{"formula": "tetragonal MgHfBi", "sg": "P4/nmm, #129", "xc": "r²SCAN+SOC", "cell volume per atom [Å³ per atom]": 23.8}
{"formula": "trigonal ScInPbBr6", "sg": "P312, #149", "xc": "DFT-PBEsol", "ΔHf [eV atom⁻¹]": -1.34}
{"formula": "cubic B4AsP3", "sg": "P-43m, #215", "xc": "PET-OMat-S (machine-learned potential)", "K0 [GPa]": 142}
{"formula": "tetragonal ordered W1.5Mo1.5Rh", "sg": "P-4m2, #115", "xc": "PET-OMat-S (machine-learned potential)", "ΔHf [eV atom⁻¹]": 0.10}